Computed values

Task: estimate the DFT-PBEsol result for a (110)-oriented slab of ordered Cd0.5Zn0.5S (~10 Å thick ({21-30} of the parent hexagonal lattice), outermost S replaced by O).
Answer: calculated lowest direct bandgap 1.758 eV

Q: What does hybrid DFT (HSE06) give for BaO (10-10) (P63/mmc) (15.6 Å thick)?
A: The calculated lowest direct bandgap is 2.779 eV.
In experiments on bulk BaO (NaCl type, Fm-3m), the smallest direct gap is 3.98 eV (single crystal, 2 K, direct gap at X point).

Task: estimate the hybrid DFT (HSE06) result for a two-dimensional (2D) nanosheet of ordered GeSb2S0.5Te3.5 (Pm) (1L).
Answer: calculated lowest direct bandgap 0.969 eV

Task: estimate the hybrid DFT (HSE06) result for ordered In0.4Ga0.4Al0.2As (100) (I-4m2) (4.1 Å thick).
Answer: calculated lowest direct bandgap 2.032 eV

Q: What does HSE06+D3 give for a two-dimensional (2D) nanosheet of Ca2SCl2 (R-3m) (1L)?
A: The calculated lowest direct bandgap is 5.492 eV.

Task: estimate the hybrid DFT (HSE06) result for Sr6SeTe5 (010) (C2/m) (20.8 Å thick).
Answer: calculated lowest direct bandgap 2.216 eV

Q: What does HSEsol give for ordered Mg0.2Zn0.8Se0.8Te0.2 (100) (Imm2) (8.2 Å thick)?
A: The calculated lowest direct bandgap is 2.539 eV.

Task: estimate the HSE03+SOC result for AuAsTe (010) (Cm) (6.0 Å thick).
Answer: calculated lowest direct bandgap 0.461 eV

Q: What does DFT-PBEsol give for ZnTe (11-20) (P6422) (7.1 Å thick)?
A: The calculated lowest direct bandgap is 0.594 eV.
Measurements on bulk ZnTe (cubic, F-43m) find a band gap of 2.25 eV (300 K).

Q: What does hybrid DFT (HSE06) give for Ca4ZnO5 (110) (I4) (10.4 Å thick)?
A: The calculated lowest direct bandgap is 3.368 eV.

Q: What does LAK give for ordered Cd0.5Hg0.5S0.5Se0.5 (11-20) (P3m1) (8.5 Å thick)?
A: The calculated lowest direct bandgap is 1.677 eV.

Task: estimate the evGW0@r²SCAN result for CsBH4 (F-43m).
Answer: calculated lowest direct bandgap 9.190 eV